Calculations on Rb2Sc2F4Br3Cl (space group I4mm) (-4.5% biaxial strain in the (001) plane) with HSE06 yield a theoretical lowest direct bandgap of 5.115 eV.

Calculations on WCuAl2 (space group P4/mmm) with HSEsol yield an average DOS within approximately ±0.2 eV of the Fermi level of 0.464 states/eV per atom and a ⟨vF⟩ of 5.640 10⁵ m/s.

Calculations on ordered Mg0.4Cd0.6S0.2Se0.8 (space group Imm2) with PBEsol yield a frequency of the lowest Γ-point optical mode (negative values denote imaginary frequencies) of 35.13 cm-1.

Calculations on Ba2Ga (space group I4/mmm) with HSE06 yield a formation energy of -0.3 eV per atom.